DFT results

Within r²SCAN+rVV10 and r²SCAN, zirconium tetraiodide (space group C2/c) is found to have a dimensionless Fröhlich hole–phonon coupling constant of 2.39, a binding energy of the hole polaron of 51 meV, a polaron-renormalized hole effective mass of 3.2 m_e and an average LO phonon energy of 21 meV. AsPRu (space group Pmn2₁) was studied in r2SCAN meta-GGA, where its powder d_eff equals 45.8 pm/V, its largest second-harmonic generation d coefficient for all-parallel polarisations equals 68.9 pm/V and its Miller δ equals 0.008 pm/V.